Formula & System & Theory & Remark & Minimum C-H distance between adsorbate C and surface H [Å] & Largest C-F bond length change, adsorbed minus free molecule [Å] \\
\hline
CF2 on the α-quartz SiO2(10-10) surface with a vicinal silanol density of 7.6 per nm² & molecular adsorption, coverage 0.76 nm⁻² & r2SCAN+rVV10 & at best metastable, as a reacted form is lower in r2SCAN+rVV10 & 1.77 & -0.011 \\